Simulation summary

We ran r2SCAN ΔSCF on r2SCAN+rVV10 geometries on a surface Ru atom (bonded to H and 9 Ru, and to S of the adsorbate; 1.2 Å below the adsorbate-free surface's top heavy atom) beside the adsorbed product of the step H2S → SH* + H* (H2S dissociates at a bond to H) on Ru(0001)-(2×2) with 0.25 ML of O in hcp sites (coverage = 0.99/nm2) (remark: the product may have lower forms) and found that its core-level Ru 3d5/2 binding energy (from the Fermi level, calibrated to one measured line) is 279.81 eV, its core-level Ru 3d5/2 binding-energy shift (relative to the substrate's own line) is -0.18 eV, its initial-state part of the Ru 3d5/2 shift (relative to the substrate's own line) is -0.17 eV and its final-state (screening) part of the Ru 3d5/2 shift (relative to the substrate's own line) is -0.01 eV.